Computed values

With PBEsol, we obtain for polar orthorhombic (Pca21) HfO2 with Sm on 18.8% of the cation sites and compensating vacancies on 4.69% of the O sites (stress-free, one quasi-random Hf26Sm6O61 cell, single domain, axis 1 the long one and 3 along the polarization as counted from fluorite) (remark: not checked against measurements; the polar phase is strongly distorted) a C11 of 334 GPa, a C22 of 372 GPa, a C33 of 367 GPa, a C23 of 132 GPa, a C13 of 117 GPa and a C12 of 127 GPa. With r2SCAN+rVV10, we obtain for Si-substituted Pca2₁ HfO2, 6.25% of cation sites (single-domain (111) epitaxial film at +1% in-plane biaxial strain, single Hf30Si2O64 SQS, 1 ∥ long axis, 3 ∥ polarization defined relative to the fluorite phase) (remark: not checked against measurements) a C11 of 249 GPa, a C22 of 375 GPa, a C33 of 369 GPa, a C23 of 126 GPa, a C13 of 56 GPa and a C12 of 100 GPa. Calculations on wurtzite GaN with Sc on 33.3% of the cation sites ((0001) film at 0% biaxial strain, one quasi-random Ga32Sc16N48 cell, single domain) with LDA (remark: not checked against measurements) yield a C11 of 289 GPa, a C12 of 148 GPa, a C13 of 131 GPa, a C33 of 232 GPa and a C44 of 76 GPa. Calculations on wurtzite AlN with Yb on 8.33% of the cation sites (stress-free, one quasi-random Al44Yb4N48 cell, single domain) with r2SCAN+rVV10 (remark: not checked against measurements) yield a C11 of 365 GPa, a C12 of 142 GPa, a C13 of 117 GPa, a C33 of 329 GPa and a C44 of 112 GPa. Calculations on wurtzite Al0.75Sc0.25N with As on 4.17% of the anion sites (stress-free, one quasi-random Al36Sc12N46As2 cell, single domain) with r2SCAN (remark: not checked against measurements) yield a C11 of 315 GPa, a C12 of 141 GPa, a C13 of 115 GPa, a C33 of 267 GPa and a C44 of 98 GPa. Calculations on Sc-doped wurtzite AlN with Sc on 16.7% of cation sites ((0001) growth plane, +2% biaxial strain, one quasi-random Al40Sc8N48 simulation cell, free of domain walls) with r2SCAN (remark: not checked against measurements) yield a C11 of 325 GPa, a C12 of 123 GPa, a C13 of 118 GPa, a C33 of 234 GPa and a C44 of 121 GPa. With LDA, we obtain for Ce-substituted Pca2₁ HfO2, 6.25% of cation sites (single-domain (111) epitaxial film at 0% in-plane biaxial strain, single Hf30Ce2O64 SQS, 1 ∥ long axis, 3 ∥ polarization defined relative to the fluorite phase) (remark: not checked against measurements) a C11 of 413 GPa, a C22 of 410 GPa, a C33 of 395 GPa, a C23 of 143 GPa, a C13 of 136 GPa and a C12 of 170 GPa. Calculations on wurtzite ZnO with Mg on 16.7% of the cation sites (stress-free, one quasi-random Zn40Mg8O48 cell, single domain) with LDA (remark: not checked against measurements) yield a C11 of 217 GPa, a C12 of 133 GPa, a C13 of 119 GPa, a C33 of 223 GPa and a C44 of 40 GPa.